Simulation summary

orthorhombic Ag2TeS2Se (Cmc21) by LDA (remark: doubtful: it includes the strain energy of another functional's geometry) → E_f 0.05 eV per atom
Co6Al7Ga (Pm) by HISS → density of states within about 0.4 eV of the Fermi energy 0.439 states/eV per atom
PtTe5 (P2/m), (100) surface, 15.3 Å film by r²SCAN → vacuum work function 4.97 eV
TaSi2C3 (Cm), neutral Ta vacancy (site 1 of 2), 36-atom cell by r²SCAN → density of states within about 0.4 eV of the Fermi energy 0.178 states/eV per atom
CaAl2O4 (P21/m) by HSE06 → absorption edge at α = 10 μm⁻¹ 7.607 eV, reflectance (589 nm) 6.608 %, n(589 nm) 1.692, extinction coefficient k at 589 nm 0.000, n(193 nm) 1.875, extinction coefficient k at 193 nm 0.000; vs measured: CaAl2O4 (P21/c): refractive index = 1.643 (at 589 nm)
monoclinic Hf4PtS10 (C2/m), two-dimensional crystal, 2 layers by r2SCAN+D3(BJ) → mh* (harmonic average over directions) 0.480 m₀
cubic TiRuRhZn (F-43m) by mTASK → density of states within about 0.2 eV of the Fermi energy 0.609 states/eV per atom, mean Fermi velocity ⟨vF⟩ 4.532 10⁵ m/s
orthorhombic AgZn2GaSe4 (Fmm2) by GGA-PBEsol → electron effective mass m* 0.07 m₀
tetragonal Cs2HgSnTe4 (I-42m), In-for-Hg substitution, 1 in 4 by HSE06 → calculated largest gap near EF 1.252 eV, calculated ε(lowest unoccupied) − ε(highest occupied) 0.000 eV
rhombohedral HfFeNi4 (R3m) by HSE06 → average volume per atom 12.8 A^3/atom
orthorhombic ordered Cd0.25Hg0.75Te (Amm2) by GGA-PBEsol → calculated band-gap energy 0.00 eV
Ba2CuZn (Amm2), (010) surface, 14.0 Å film by GGA-PBEsol → surface energy 0.53 J/m²
LaPtAlSi2 (I4mm) by HSEsol → density of states within about 0.4 eV of the Fermi energy 0.274 states/eV per atom
(100)-oriented tetragonal LaRu2Si2N surface (I4/mmm), 8.1 Å film by HSE06 (remark: doubtful) → density of states within about 0.2 eV of the Fermi energy 0.353 states/eV per atom
orthorhombic Ti5Ge2Si (Fmmm), In-for-Si substitution, 1 in 4 by HSE06 → density of states within about 0.4 eV of the Fermi energy 0.751 states/eV per atom
(010)-oriented monoclinic KCaBrI2 surface (P21/m), 4.6 Å film by r²SCAN → ionization energy 6.83 eV
Al4Zr4TeSe3 (I4mm) by GGA-PBEsol → E_f -0.38 eV per atom
Pt2SnBi, (001) film, about 15 Å thick ({10-10} on the underlying hexagonal axes), with P for the outermost Bi by N12 → vacuum work function 5.09 eV
Sc3Ru2IrAl3 (P-62m), (10-10) surface, 11.7 Å film by N12 (remark: doubtful: it includes the strain energy of another functional's geometry) → surface energy 1.89 J/m²
ZrPtCuAl (F-43m), (110) surface, 4.5 Å film by r²SCAN → surface energy 1.68 J/m²
tetragonal Ta2Se (P4/nmm), Ge-for-Ta substitution (13-fold site), 25% Ge by r²SCAN → density of states within about 0.4 eV of the Fermi energy 0.476 states/eV per atom
cubic ordered Sc0.25Ga0.75N (P-43m) by r²SCAN → absorption edge at α = 10 μm⁻¹ 3.861 eV, reflectance (589 nm) 18.86 %, n(589 nm) 2.535, extinction coefficient k at 589 nm 0.000, n(193 nm) 2.722, extinction coefficient k at 193 nm 2.050
WC-type zirconium monotelluride, Sc-for-Zr substitution, 1 in 18 by r2SCAN+SOC (remark: doubtful: it includes the strain energy of another functional's geometry) → energy of substitution -0.46 eV
rhombohedral Pt2AuCu (R-3m) by r2SCAN+D3(BJ) → calculated band-gap energy 0.00 eV